Calculated properties

| crystal | symmetry | case | observed | theory | remark | calculated energy band gap [eV] |
|---|---|---|---|---|---|---|
| BiBr6CsLi2 | #148 | under biaxial strain of +1% in the (10-10) plane | - | HSE03 | - | 4.02 |
| AlAsTeZn | #160 | - | - | HSE | - | 1.86 |
| Al2AsIn2N2P | #25 | under biaxial strain of +2% in the (100) plane | - | r2SCAN+D4 | - | 0.00 |
| cubic Heusler GaMn3 | - | - | GaMn3 (tetragonal DO22, I4/mmm): band gap 0 eV (a metal, no gap) | HSE12s | not the ground state | 0.00 |
| Ta3V2N5 | P-6m2 | - | - | OFR2 | - | 0.00 |
| Ba2AlTaO6 | Fm-3m | - | - | HLE17 | - | 3.74 |
| Sn3CdSSe3 | R3m | - | - | HSE | - | 0.43 |
| B2LiMg2N4Na | #21 | - | - | TASK | - | 4.30 |